Task: estimate the optPBE-vdW result for the (11-20) surface of InGa2B2Sb5 (space group R3m) (4.1 Å film) (remark: doubtful: it includes the strain energy of another functional's geometry).
Answer: surface energy σ 0.3 J/m^2

Q: What does DFT (r2SCAN) give for silicon replacing germanium (SiGe) (9-fold site) in Y2Sc4Ge3O2 (space group I4/mmm, No. 139) (x_Si = 16.7%)?
A: The cell parameter a is 4.256 angstrom, the c-axis lattice parameter is 22.85 angstrom, the average bond length at the dopant site (9 nearest neighbors) is 3.025 angstrom and the volume change per atom is -0.186 %.

Q: What does HISS give for a (101) slab of WPd5Cu4 intermetallic (space group P4/mmm, No. 123) (film thickness 11.0 Å) (remark: doubtful: it includes the strain energy of another functional's geometry)?
A: The surface energy σ is 1.7 J/m^2.

Q: What does hybrid DFT (HSE06) give for Zr substituting for Ta (11-fold site) in Ta5Cu4Ge4 (space group P-1) (1 in 10)?
A: The density of states within about 0.4 eV of the Fermi energy is 0.236 states/eV per atom.